Computed values

ordered Sn0.25Ge0.75O2 (space group P3221), (20-21) surface plane | r2SCAN | surface energy: 0.96 J/m2
PrNi2Sn2 intermetallic (space group I4/mmm), (001) surface plane, nonmagnetic calculation | r2SCAN | surface energy: 1.08 J/m2
TiS (space group P63/mmc), (10-10) surface | PBEsol | surface energy: 1.34 J/m2
Li2Ca2Cu15 intermetallic (space group R-3m), (01-11) surface plane | r2SCAN | surface energy: 1.30 J/m2
strontium cadmium phosphide SrCd2P2 (space group P-3m1), (10-11) surface plane | r2SCAN | surface energy: 0.51 J/m2
TaMo7 (space group Immm), (114) surface | r2SCAN | surface energy: 3.05 J/m2
scandium rhodium germanide Sc2Rh3Ge5 (space group Cmc21), (041) surface plane | r2SCAN | surface energy: 1.27 J/m2
Zr2ON2 (space group C2/m), (20-1) surface plane | r2SCAN+rVV10 | surface energy: 1.45 J/m2